W3MoS6Se2 (space group P-6m2), W_Se^0, 36-atom cell, chemical potentials of the pure elements by r2SCAN+rVV10 => E_form 5.8 eV